Q: What does DFT (r2SCAN) give for monoclinic MnRhP₄ (P2/m)?
A: The ΔEf is -0.5 eV atom⁻¹.

Q: What does DFT (r2SCAN) give for the (010) surface plane of monoclinic InGaAlP₃ (Cm) (7.9 Å film)?
A: The calculated Eg (direct) is 1.885 eV.

Q: What does DFT-PBE give for monoclinic Hf₂ZrSnS₈ (C2/m)?
A: The ΔH_mix relative to HfSnS₄ (Imma) and HfZrS₄ (Imma) is 17.27 meV atom⁻¹.

Q: What does DFT (LDA) give for the (112̄0) surface plane of trigonal Ga₃PAsSb (P3m1) (8.2 Å film)?
A: The E_vac − E_VBM is 5.0 eV.

Q: What does DFT (LDA) give for the neutral Oᵢ defect in trigonal TiZrS₂Se₂ (P3̄m1) (24-atom cell)?
A: The density of states N(E) averaged over approximately EF ± 0.4 eV is 0.351 states/eV per atom.

Q: What does DFT-PBE give for rhombohedral ordered Hf₀.₄Ti₀.₆C (R3̄m)?
A: The density of states N(E) averaged over approximately EF ± 0.4 eV is 0.165 states/eV per atom.

Q: What does DFT (LDA) give for the (101̄0) surface plane of aluminium nitride (10.8 Å film)?
A: The CBM depth below vacuum is 3.1 eV.
As measured, AlN (wurtzite, P63mc) has an electron affinity of 1.9 eV (298 K).

Task: estimate the DFT (LDA) result for monoclinic AlBP₂ (C2/m).
Answer: calculated VBM–CBM gap 0.0 eV

Q: What does DFT-PBEsol give for the (11-20) surface of Li4Ag2InBi (R3m) (11.6 Å film)?
A: The E_vac − EF is 3.8 eV.

Q: What does DFT-PBEsol give for the (010) surface of Li3Al2GaO6 (C2/m) (4.3 Å film)?
A: The calculated Eg (direct) is 2.432 eV.

Task: estimate the DFT (LDA) result for a two-dimensional (2D) nanosheet of monoclinic Hf₂S₂SeTe (Pm) (2 layers) (remark: doubtful).
Answer: E_vac − EF 5.2 eV

Task: estimate the SevenNet-0 (machine-learned potential) result for Cl substituting for O in TiO2-II (Pbcn) (1 in 16).
Answer: energy of substitution 3.2 eV

Task: estimate the DFT-PBE result for the neutral V_Zr defect in tetragonal HfZr₂TiO₈ (P4̄2m) (24-atom cell, from the pure elements).
Answer: energy of formation 16.3 eV

Task: estimate the DFT-PBEsol result for the (0001) surface plane of rhombohedral divanadium trioxide (9.5 Å film).
Answer: average nearest-neighbour interatomic distance 1.875 Å, slab thickness between the outermost nuclei 8.267 Å and minimum distance between any two atoms 1.764 Å

Task: estimate the DFT (r2SCAN) result for the (110) surface of ZrTaC2 (P4/mmm) (4.6 Å film).
Answer: density of states N(E) averaged over approximately EF ± 0.2 eV 0.290 states/eV per atom

Q: What does PBE+D3(BJ) give for Cl substituting for Se (site 3 of 3) in HfTiSSe3 (P3m1) (1 in 12)?
A: The energy of substitution is -0.8 eV.

Q: What does PBE+D3(BJ) give for monoclinic GaTaTe₄ (P2/m)?
A: The atomic volume is 27 Å^3/atom.

Task: estimate the DFT-PBE result for a sheet of WMoTe2S2 (remark: doubtful).
Answer: ΔE_mix vs. isostructural 2D WMoTe₄ and 2D WMoS₄ -82.54 meV atom⁻¹

Task: estimate the PBE+D3(BJ) result for a two-dimensional (2D) nanosheet of monoclinic WMoS₂Se₂ (Cm) (2 layers) (remark: doubtful).
Answer: E_vac − E_VBM 5.2 eV

Q: What does PW91 give for the (112̄0) surface plane of rhombohedral RuIr (R3̄m) (6.8 Å film)?
A: The E_vac − EF is 4.3 eV.

Task: estimate the DFT-PBE result for the (100) surface plane of orthorhombic VCoAg (Imm2) (4.5 Å film) (remark: doubtful).
Answer: specific surface energy 1.8 J/m2

Q: What does PET-MAD-S 1.6 (machine-learned potential) give for the (101̄0) surface plane of 2H-indium monoarsenide (11.3 Å film)?
A: The specific surface energy is 0.5 J/m2.
When InAs (F-43m) is measured, the surface energy is 0.43 J/m² (single crystal, (110) face, indentation).

Task: estimate the PET-OMat-S (machine-learned potential) result for the (001) surface of CuAuSn (I4/mmm) (12.8 Å film).
Answer: specific surface energy 0.6 J/m2

Q: What does DFT-PBEsol give for the (010) surface of NiCu5 (Cmmm) (10.6 Å film)?
A: The density of states N(E) averaged over approximately EF ± 0.2 eV is 0.416 states/eV per atom.

Task: estimate the AM05 result for a neutral Ga vacancy (site 4 of 4) in Ga4AlAs5 (R3m) (40-atom cell, from the pure elements) (remark: doubtful: it includes the strain energy of another functional's geometry).
Answer: energy of formation 3.2 eV

Task: estimate the DFT-PBEsol result for the (112̄0) surface plane of hexagonal TiCu (P6̄m2) (6.6 Å film).
Answer: calculated VBM–CBM gap 0.0 eV

Q: What does DFT (r2SCAN) give for monoclinic ordered Sn₀.₅Ge₀.₅S (P2₁/m) (remark: doubtful: it includes the strain energy of another functional's geometry)?
A: The ΔEf is -0.4 eV atom⁻¹.

Q: What does DFT-PBEsol give for the Si_As defect (next to 6 Zr) in hexagonal ordered Zr₀.₅Ti₀.₅As (P6̄m2) (1 in 16)?
A: The energy of substitution is 1.2 eV.

Task: estimate the DFT (r2SCAN) result for the (010) surface plane of orthorhombic bismuth selenide iodide (Pnma) (8.4 Å film) (remark: doubtful: it includes the strain energy of another functional's geometry).
Answer: specific surface energy 0.3 J/m2

Task: estimate the DFT (r2SCAN) result for a two-dimensional (2D) nanosheet of monoclinic ordered PdTe₀.₅Se₁.₅ (P2₁) (2 layers).
Answer: calculated VBM–CBM gap 0.7 eV

Task: estimate the DFT-PBE result for the (010) surface plane of monoclinic Pb₃Se₂Te (C2/m) (13.4 Å film).
Answer: CBM depth below vacuum 4.0 eV

Task: estimate the DFT-PBE result for monoclinic GaB₂N₂As (Cm) (remark: doubtful: the gap is so narrow that the bands may be inverted).
Answer: average electron effective mass 0.35 m_e